According to PBEsol, LiLa2FeO6 in R-3, no. 148 has an atomic volume of 11.0 A^3/atom.
According to PBE+D3(BJ), W3MoS8 in Imm2, no. 44 (ε_biax = +1.6% in the (010) plane) has an atomic volume of 17.8 A^3/atom.
At the PET-OMat-S (machine-learned potential) level, RhNiAl2 in P4/mmm (-3.6% biaxial strain in the (001) plane) shows an atomic volume of 12.6 A^3/atom.
According to MACE-MPA-0+D3(BJ) (machine-learned potential), HfZr3O8 in P-4m2, no. 115 has an atomic volume of 11.4 A^3/atom.
According to r²SCAN+D3(BJ), MgCdSnO3 in P4mm, no. 99 has an atomic volume of 15.7 A^3/atom.
At the PBEsol level, HfZr2CN2 in P3m1 shows an atomic volume of 12.0 A^3/atom.
At the r2SCAN level, ZrVSiN in R3m, no. 160 shows an atomic volume of 13.5 A^3/atom.
According to PET-OMat-S (machine-learned potential), PbSi4C5 in I-4m2, no. 119 has an atomic volume of 11.8 A^3/atom.
At the r2SCAN level, KScHf2O6 in Amm2, no. 38 (at p = 5 GPa) shows an atomic volume of 13.2 A^3/atom.
According to r2SCAN, NaGaSeTe in P4mm has an atomic volume of 24.6 A^3/atom.
At the PBEsol level, Sc2GeSiO7 in Cm, no. 8 shows an atomic volume of 12.0 A^3/atom.
At the PBEsol level, Hg4Zn2Se3Te3 in Pm (+1% biaxial strain in the (100) plane) shows an atomic volume of 29.6 A^3/atom.